r2SCAN ΔSCF on HSE06 geometries run on HfO2 on (001)-oriented Si, Si atom (bonded to 1 N at 1.83 Å and 3 Si at 2.34 to 2.47 Å; bonded to the added N; 1.7 Å into the Si from the interface) at a Si dangling bond (backed by three Si) with N in place of the Si (charge 0; 1.0 Å into the Si from the interface) in a stack (remark: atoms' shifts narrowly missed their lab check; one small model of the interface; the frozen core made Si's shifts 12% too large in test molecules) finished: silicon 2p core-electron binding energy relative to its average inside the Si with the defect absent = 0.97 eV
DFT-r2SCAN run on amorphous In-Zn-O with In:Zn = 1:1, O atom (bonded to 3 In and 1 Zn; 3.50 Å from the defect) at an O vacancy holding one H (charge +1; as H on metal; the missing O was bonded to 3 In and 1 Zn; nearest metals Zn at 1.8 Å, In at 2.2 Å, In at 2.3 Å, In at 2.8 Å and In at 2.9 Å) (remark: such values missed their lab check; a learned potential made the glass) finished: ¹⁷O quadrupole coupling constant (C_Q) = 3.23 MHz, asymmetry ηQ of the quadrupole coupling tensor = 0.74
harmonic transition-state theory on r2SCAN+rVV10//rev-vdW-DF2 run on the reaction WO2Cl2* → WOCl2* + O* on Si-terminated tetragonal WSi2(112) precovered with 12.1 O per nm², 1.24 nm² cell (remark: the same calculation in rev-vdW-DF2 missed its lab check on clean surfaces' barriers; the surface itself rearranges; the layer rearranges into a higher form than its reference, and a lower one may exist; an adsorbed state may be short-lived; it may split as it lands; the barrier may be far too high, as the path may not begin at the reactant's lowest pose; may include a further rebuilding of the surface; only an estimate, as no saddle converged; may be too fast, as any rise to the separated fragments isn't counted) finished: lg(k_fwd/s⁻¹) at 200 °C = 10.0, lg(k_fwd/s⁻¹) at 300 °C = 10.4, lg(k_fwd/s⁻¹) at 400 °C = 10.7
RPBE molecular dynamics run on (2×1)-O phase on Mo(110), with half a monolayer of O in threefold hollow sites, one impact of a neutral 50 eV Ar atom, incident along the normal, on a line that passes 0.97 Å from Mo 0.1 Å below the top and 1.70 Å from Mo at the top, slab at 0 K (remark: not checked against measurements; one trajectory, not a mean) finished: N_broken, slab bonds still broken between remaining atoms after relaxing = 3, number of bonds formed in the slab between the remaining atoms after relaxation = 3
B3LYP-D4/C-PCM run on the first transition state in the aqueous cleavage of the B-O bond of B(OH)F-OSi(OH)3 (a cluster model of borosilicate glass) by HO2⁻ (keeping its O-O bond), 3 further explicit waters, etchant at 1 mol/L, associative path; at this point: B-O forms and H transfer finished: r(B–O_leaving) = 1.386 Å, magnitude of the imaginary wavenumber = 258 1/cm, bond-forming B–O distance = 1.985 Å, ∠(incoming group···central atom–leaving group) = 100 deg
DFT-r2SCAN run on aluminum nitride, scandium-hydrogen pair (Sc_Al–H_i), μ_tot(q = +1) = 0 μB, μ_tot(q = 0) = 1 μB, q = 0 in a metastable atomic configuration (remark: one charge is never the lowest (negative U); this method missed its lab check) finished: E(1+/0) - E_VBM = 4.21 eV, E_CBM - E(1+/0) = 0.69 eV
PBEsol ΔSCF on r2SCAN+rVV10 geometries run on α-cristobalite SiO2(101) with 4.9 NH2 per nm², Sn atom (in C6H18N3Sn; bonded to 3 N, and to N of the surface) of the adsorbed product of the step N-H* + Sn(NMe2)4 → N-Sn(NMe2)3* + HNMe2, coverage 0.61 per nm² (remark: not checked against measurements; one of several forms of this termination; the surface is metastable, as it has a lower form; the product may have lower forms) finished: core-level Sn 3d5/2 binding-energy shift relative to Sn bonded to 4 N in gaseous Sn(NMe2)4 = -0.77 eV
r2SCAN+rVV10 run on hydroxylated hexagonal La2O3(0001) surface with 10.0 OH/nm², band of the bend of OH bonded to three La (the 4th highest in wavenumber of 4 such; one mode per cell) at the reacting site before the step O-H* + HfCl4 → O-HfCl3* + HCl, A_cell = 1.2 nm² (remark: not checked against measurements; one of several forms of this termination) finished: IR band intensity per simulation cell (electric field along the surface normal) = 2.4 km/mol